{"compound": "thortveitite-type magnesium diphosphate", "method": "r²SCAN", "enthalpy of formation [eV/atom]": -2.77}
{"compound": "Ti2MnFe3 (0001)", "space_group": "P63/mmc, #194", "method": "r²SCAN", "E_surf [J/m^2]": 2.36}
{"compound": "Ti3Zn2N", "space_group": "P4132", "method": "PBEsol", "atomic volume [Å³/atom]": 12.9}
{"compound": "Zn3MnS4", "space_group": "I-42m", "method": "HSE06", "calculated VBM–CBM gap [eV]": 3.32}
{"compound": "Mg15Si (10-10)", "space_group": "P-6m2, #187", "method": "r²SCAN", "E_surf [J/m^2]": 0.67}
{"compound": "CuCr2O4", "space_group": "I41/amd", "method": "spin-polarised G0W0 from HSE06", "onset of empty d states above EC in HSE06-based G0W0 [eV]": 0.00}
{"compound": "Rb2KAsBr6", "space_group": "Fm-3m, #225", "method": "r²SCAN", "atomic volume [Å³/atom]": 37.3}
{"compound": "BiCuOS", "space_group": "P4/nmm", "method": "AFQMC on cohesion (against r2SCAN)", "AFQMC correction to the cohesive energy [eV/atom]": -0.03}
{"compound": "HoTiGe", "space_group": "P4/nmm, #129", "method": "PBEsol+DMFT at 600 K with a fixed double counting, paramagnetic", "remark": "4f levels left out; 4f moments left out", "charge gap of the paramagnetic DMFT solution [eV]": 0.0, "DMFT mass enhancement": 1.27, "γ_DMFT per f.u. [mJ/(mol K²)]": 8.6, "largest DMFT instantaneous local moment m_inst along the spin quantisation axis [μB]": 1.67, "largest persistent on-site moment along one axis in the paramagnetic DMFT solution [μB]": 0.37}
{"compound": "CaCd2As2", "space_group": "P-3m1, #164", "method": "r2SCAN+rVV10", "enthalpy of formation [eV/atom]": -0.74}
{"compound": "HoNiAl2", "space_group": "Cmcm, #63", "method": "r²SCAN", "bulk modulus [GPa]": 101}
{"compound": "dimagnesium silicate", "space_group": "P-3m1, #164", "method": "r²SCAN", "D_calc [g cm⁻³]": 3.20, "E_hull (compound itself excluded from the hull) [meV per atom]": 66, "E_coh [eV/atom]": 5.79, "measured": "Mg2SiO4 (olivine, Pnma): density = 3.22 g/cm³"}